compound & symmetry & functional & density of electronic states g(E) within roughly 0.2 eV on either side of the Fermi level [states/eV per atom] \\
\hline
AlHfSr$_{2}$O$_{6}$ & Fm$\bar{3}$m, cubic & r²SCAN & 0.469 \\